Calculations on Zn8Au3Sr3 (space group #12) with DFT (r2SCAN) yield an avg. Bader charge (Sr) of 1.37 e, an avg. Bader charge (Au) of -1.17 e and an avg. Bader charge (Zn) of -0.08 e.
With DFT (r2SCAN), we obtain for TiPdBa2O6 (space group #225) an avg. Bader charge (Ba) of 1.59 e, an avg. Bader charge (Pd) of 1.51 e, an avg. Bader charge (Ti) of 2.28 e and an avg. Bader charge (O) of -1.16 e.
With r2SCAN+U, we obtain for BaFe2P2O7F2 (space group #59) an avg. Bader charge (Ba) of 1.73 e, an avg. Bader charge (Fe) of 1.56 e, an avg. Bader charge (P) of 3.88 e, an avg. Bader charge (O) of -1.56 e and an avg. Bader charge (F) of -0.84 e.
Calculations on La2BaSi6 (space group #191) with DFT (r2SCAN) yield an avg. Bader charge (Ba) of 1.11 e, an avg. Bader charge (La) of 1.42 e and an avg. Bader charge (Si) of -0.66 e.
With r2SCAN+rVV10, we obtain for Hg2CaCs3Br9 (space group #164) an avg. Bader charge (Cs) of 0.87 e, an avg. Bader charge (Ca) of 1.54 e, an avg. Bader charge (Hg) of 0.79 e and an avg. Bader charge (Br) of -0.64 e.
With r2SCAN+rVV10, we obtain for BeTe (space group P-3m1) an avg. Bader charge (Be) of 1.56 e and an avg. Bader charge (Te) of -1.56 e.
Calculations on Ca2Fe2Si5O15H (space group #2) with r2SCAN+U yield an avg. Bader charge (Ca) of 1.64 e, an avg. Bader charge (Fe) of 1.77 e, an avg. Bader charge (H) of 0.66 e, an avg. Bader charge (Si) of 3.33 e and an avg. Bader charge (O) of -1.61 e.
Calculations on Al3IrY2 (space group #194) with DFT (r2SCAN) yield an avg. Bader charge (Y) of 1.50 e, an avg. Bader charge (Ir) of -4.20 e and an avg. Bader charge (Al) of 0.40 e.
Calculations on ScY3La4Se8 (space group #166) with r2SCAN+rVV10 yield an avg. Bader charge (La) of 1.44 e, an avg. Bader charge (Y) of 1.75 e, an avg. Bader charge (Sc) of 1.62 e and an avg. Bader charge (Se) of -1.58 e.
Calculations on Mg3Rh2Ag (space group Cmmm) with DFT (r2SCAN) yield an avg. Bader charge (Mg) of 1.58 e, an avg. Bader charge (Rh) of -1.82 e and an avg. Bader charge (Ag) of -1.09 e.
Calculations on CoFeLaC2 (space group #119) with DFT (r2SCAN) yield an avg. Bader charge (La) of 1.51 e, an avg. Bader charge (Fe) of 0.58 e, an avg. Bader charge (Co) of 0.40 e and an avg. Bader charge (C) of -1.25 e.
Calculations on Mg3Cs2GeAs4 (space group #21) with r2SCAN+rVV10 yield an avg. Bader charge (Cs) of 0.77 e, an avg. Bader charge (Mg) of 1.59 e, an avg. Bader charge (Ge) of 0.34 e and an avg. Bader charge (As) of -1.66 e.
With r2SCAN+rVV10, we obtain for GaMnSr2Se5 (space group #36) an avg. Bader charge (Sr) of 1.51 e, an avg. Bader charge (Mn) of 1.21 e, an avg. Bader charge (Ga) of 1.06 e and an avg. Bader charge (Se) of -1.06 e.
With DFT (r2SCAN), we obtain for Ir3Fe9B4 (space group #6) an avg. Bader charge (Fe) of 0.46 e, an avg. Bader charge (Ir) of -0.70 e and an avg. Bader charge (B) of -0.52 e.
Calculations on EuK2F6 (space group #71) with DFT (r2SCAN) yield an avg. Bader charge (K) of 0.90 e, an avg. Bader charge (Eu) of 2.46 e and an avg. Bader charge (F) of -0.71 e.
Calculations on La2LiCsS4 (space group #63) with r2SCAN+rVV10 yield an avg. Bader charge (Cs) of 0.80 e, an avg. Bader charge (Li) of 0.87 e, an avg. Bader charge (La) of 1.92 e and an avg. Bader charge (S) of -1.38 e.
Calculations on Ta6VW5 (space group Immm) with DFT (r2SCAN) yield an avg. Bader charge (Ta) of 0.60 e, an avg. Bader charge (V) of 0.55 e and an avg. Bader charge (W) of -0.83 e.
Calculations on In5Hf6Sb (space group #65) with DFT (r2SCAN) yield an avg. Bader charge (Hf) of 0.82 e, an avg. Bader charge (In) of -0.75 e and an avg. Bader charge (Sb) of -1.17 e.
With DFT (r2SCAN), we obtain for Ce4Co2Sn5 (space group C2/m) an avg. Bader charge (Ce) of 1.33 e, an avg. Bader charge (Co) of -0.51 e and an avg. Bader charge (Sn) of -0.86 e.
Calculations on Ni9AlB8 (space group Cmcm) with DFT (r2SCAN) yield an avg. Bader charge (Ni) of 0.05 e, an avg. Bader charge (Al) of 1.79 e and an avg. Bader charge (B) of -0.28 e.
With DFT (r2SCAN), we obtain for NiTi3C (space group #63) an avg. Bader charge (Ti) of 1.33 e, an avg. Bader charge (Ni) of -1.87 e and an avg. Bader charge (C) of -2.12 e.
Calculations on C7H7BF3KO (space group #29) with r2SCAN+rVV10 yield an avg. Bader charge (K) of 0.91 e, an avg. Bader charge (H) of 0.05 e, an avg. Bader charge (B) of 2.38 e, an avg. Bader charge (C) of 0.01 e, an avg. Bader charge (O) of -1.16 e and an avg. Bader charge (F) of -0.86 e.
With r2SCAN+rVV10, we obtain for IrNiSe4 (space group #12) an avg. Bader charge (Ni) of 0.49 e, an avg. Bader charge (Ir) of 0.24 e and an avg. Bader charge (Se) of -0.18 e.
With DFT (r2SCAN), we obtain for OsSr2O5 (space group #62) an avg. Bader charge (Sr) of 1.64 e, an avg. Bader charge (Os) of 2.52 e and an avg. Bader charge (O) of -1.16 e.
With DFT (r2SCAN), we obtain for Bi2LaO6 (space group #162) an avg. Bader charge (La) of 2.27 e, an avg. Bader charge (Bi) of 2.40 e and an avg. Bader charge (O) of -1.18 e.
Calculations on Ga4Ag6Ca (space group #187) with DFT (r2SCAN) yield an avg. Bader charge (Ca) of 1.44 e, an avg. Bader charge (Ag) of -0.31 e and an avg. Bader charge (Ga) of 0.11 e.
Calculations on HgK2S2 (space group #57) with r2SCAN+rVV10 yield an avg. Bader charge (K) of 0.81 e, an avg. Bader charge (Hg) of 0.39 e and an avg. Bader charge (S) of -1.01 e.
Calculations on Pd9NiMn2 (space group #123) with DFT (r2SCAN) yield an avg. Bader charge (Mn) of 0.97 e, an avg. Bader charge (Ni) of 0.37 e and an avg. Bader charge (Pd) of -0.26 e.
Calculations on Be2Li2S3 (space group #15) with DFT (r2SCAN) yield an avg. Bader charge (Li) of 0.90 e, an avg. Bader charge (Be) of 1.68 e and an avg. Bader charge (S) of -1.72 e.
With r2SCAN+U, we obtain for CrAcO4 (space group #141) an avg. Bader charge (Cr) of 2.12 e, an avg. Bader charge (Ac) of 2.38 e and an avg. Bader charge (O) of -1.12 e.
With r2SCAN+rVV10, we obtain for SnLa5Sb4 (space group #87) an avg. Bader charge (La) of 1.55 e, an avg. Bader charge (Sn) of -1.46 e and an avg. Bader charge (Sb) of -1.57 e.
Calculations on Al5Cu2Zr (space group #139) with DFT (r2SCAN) yield an avg. Bader charge (Zr) of 0.80 e, an avg. Bader charge (Cu) of -1.72 e and an avg. Bader charge (Al) of 0.53 e.